compound  functional  remark  n-SBH [eV]  p-SBH [eV]
InGaAs$_{2}$(001)/tantalum disilicide interface  r2SCAN with HSE06 band edges  this method failed a lab check: a barrier's change between two contacts on one III–V crystal; this method failed a lab check: a barrier's change between two nitrides or other such compounds on Si or Ge  -0.11  0.62
β-Ga$_{2}$O$_{3}$(001)/Ag$_{3}$Sb interface  r2SCAN with HSE06 band edges  this method failed its lab check  1.03  3.16